Computed values

## DyCu4In (F-43m, no. 216)
DFT-r2SCAN results
ΔH_f: -0.32 eV per atom

## GeSi4C5 (I-4, no. 82)
DFT-r2SCAN results
ΔH_f: -0.17 eV per atom

## CaMgS2 (R-3m, no. 166), non-spin-polarized
DFT-r2SCAN results
ΔH_f: -2.04 eV per atom

## SnSb2As2 (R-3m)
rev-vdW-DF2 results
ΔH_f: 0.04 eV per atom

## Zn2GeSe4 (I-42m)
r2SCAN+rVV10 results
ΔH_f: -0.60 eV per atom

## LiCdTaS4 (I-4, no. 82)
DFT-r2SCAN results
ΔH_f: -1.05 eV per atom

## LuCl3 (R-3)
HSE06+D3 results
ΔH_f: -2.52 eV per atom
lab value: LuCl3 (γ): formation enthalpy -227.9 kcal/mol (298 K)

## NaSbO2 (sodium metaantimonite) (C2/c, no. 15)
DFT-HSE06 results
ΔH_f: -1.48 eV per atom

## LuAgPb (F-43m, no. 216)
DFT-r2SCAN results
ΔH_f: -0.37 eV per atom

## Cu7Al2Sn (Amm2)
DFT-r2SCAN results
ΔH_f: -0.11 eV per atom

## Gd2SnO2Cl4 (P4mm, no. 99)
r2SCAN+rVV10 results
ΔH_f: -2.60 eV per atom

## ScHfI6 (R-3, no. 148)
r2SCAN+rVV10 results
ΔH_f: -1.19 eV per atom